## Cd2Pt (Fm-3m, cubic)
PBEsol results
mean atomic volume: 21.2 Å³ per atom

## InIr4LiO8 (F-43m, cubic), under biaxial strain of -1% in the (001) plane
PBE results
mean atomic volume: 12.5 Å³ per atom